{"formula": "Zr4Co7Ge6", "sg": "Im-3m", "xc": "PBEsol+DMFT", "largest long-lived d-shell local moment in the paramagnetic state [μ_B]": 0.175, "maximum equal-time d-shell moment [μ_B]": 1.433}
{"formula": "IrCu2Al9", "sg": "P4/mmm", "xc": "r²SCAN+SOC", "density of electronic states g(E) within roughly 0.4 eV on either side of the Fermi level [states/eV per atom]": 0.317}
{"formula": "CuTi2O5", "sg": "C2/c", "case": "V_O^{×} center (3-fold site), 32-atom cell", "xc": "r²SCAN+rVV10", "remark": "doubtful: the moment doesn't fit the electron count, so bands are partly filled on this k-mesh", "net spin magnetisation per cell [μ_B]": 0.681, "largest local magnetic moment (spin contribution) [μ_B]": 0.503}
{"formula": "Pd2AgGa", "case": "thin film exposing the (110) face, about 8 Å thick, with Cu for the outermost Ag", "xc": "r2SCAN", "work function Φ [eV]": 4.7}
{"formula": "In6GaAs7", "sg": "R3m", "xc": "PET-OMat-S (machine-learned potential)", "polycrystalline shear modulus in the Voigt-Reuss-Hill approximation [GPa]": 26.50, "E_Hill [GPa]": 67.32, "C11 [GPa]": 88.39, "C12 [GPa]": 30.48, "C13 [GPa]": 25.99, "C33 [GPa]": 97.92}
{"formula": "ZrTa2Al4", "sg": "I4/mmm", "case": "Zr_Al^{×} center, 28-atom cell", "xc": "r2SCAN", "density of electronic states g(E) within roughly 0.4 eV on either side of the Fermi level [states/eV per atom]": 0.480}
{"formula": "V6Zn2N", "sg": "P4/mmm", "xc": "SG4", "density of electronic states g(E) within roughly 0.4 eV on either side of the Fermi level [states/eV per atom]": 0.901}
{"formula": "PtPd3Cu3", "sg": "R-3", "case": "(10-11) surface, 11.0 Å film", "xc": "HSE06", "remark": "doubtful: it includes the strain energy of another functional's geometry", "specific surface energy [J/m²]": 1.7}
{"formula": "Ge6SnTe8", "sg": "R-3", "case": "two-dimensional (2D) nanosheet, 1 layer", "xc": "N12", "remark": "doubtful: it includes the strain energy of another functional's geometry", "E_form [eV atom⁻¹]": -0.1}
{"formula": "CaMgNiGe2", "sg": "I-4m2", "case": "Zr_Ca center, 1 in 5", "xc": "r²SCAN+SOC", "density of electronic states g(E) within roughly 0.4 eV on either side of the Fermi level [states/eV per atom]": 0.326}
{"formula": "MgRhCo2C", "sg": "Pmmm", "case": "Al_Mg center, 1 in 6", "xc": "N12", "remark": "doubtful: it includes the strain energy of another functional's geometry", "substitutional energy [eV]": -0.7}
{"formula": "Mg2ZnS3", "sg": "Cc", "case": "In_Mg center (site 2 of 2), 1 in 12", "xc": "DD-PBE0", "calculated max. energy gap near EF [eV]": 2.600, "calculated gap between the highest occupied and lowest unoccupied levels [eV]": 1.047, "net spin magnetisation per cell [μ_B]": 1, "largest local magnetic moment (spin contribution) [μ_B]": 0.246}
{"formula": "(101) Ti6CBi2 surface", "sg": "I4/mmm", "case": "14.5 Å film", "xc": "SOGGA", "work function Φ [eV]": 3.9}
{"formula": "Hf6AlAs2", "sg": "P-62m", "xc": "r2SCAN", "density of electronic states g(E) within roughly 0.2 eV on either side of the Fermi level [states/eV per atom]": 0.258}
{"formula": "IrB3", "sg": "P63/mmc", "xc": "HSE06", "density of electronic states g(E) within roughly 0.4 eV on either side of the Fermi level [states/eV per atom]": 0.312}
{"formula": "Y6Zn5Al", "sg": "Cmmm", "case": "(010) surface, 15.0 Å film", "xc": "HSE06", "remark": "doubtful: it includes the strain energy of another functional's geometry", "specific surface energy [J/m²]": 1.1}